Calculated properties

Within HSEsol, a Zr(W) center in NbWMn4 (space group F-43m) (1 in every 4 substituted) (remark: doubtful) is found to have a cell spin magnetic moment of 46.64 μB.

Within HISS, the (11-20) facet of MgZn2P2 (space group P-3m1) (slab thickness = 7.8 Å) is found to have a computed smallest valence-to-conduction band gap at the same k-point of 1.936 eV.

Within HSE06, Rb2In2As2O (space group C2/m) is found to have a computed smallest valence-to-conduction band gap at the same k-point of 1.552 eV.

Hf2N2O (space group I4/mmm) was studied in HSE06, where its volume equals 17 Å³ per atom.

Within PBEsol, La3Li3Bi2Sb2 (space group I-4) is found to have a mixing enthalpy with respect to I-43d La3Li3Bi4 and I-43d La3Li3Sb4 of 2.500 meV atom⁻¹.

Within HSE06, ScAg2InO4 (space group P-3m1) is found to have a heat of formation of -1.7 eV per atom.

Within r²SCAN, Cd substituting for Li in antifluorite Li2S (space group Fm-3m) (1 in 32) is found to have a cell spin magnetic moment of 1 μB and a largest single-site spin moment (m_max) of 0.232 μB.

Within SevenNet-l3i5 (machine-learned potential), a neutral Vac(Hf) center (next to 5 Ge, 5 Hf and 5 Ti) in ordered Hf2.5Ti2.5Ge3 (space group Amm2) (vs. pure elements, 32 atoms/cell) is found to have a defect formation enthalpy ΔH_f of 2.3 eV.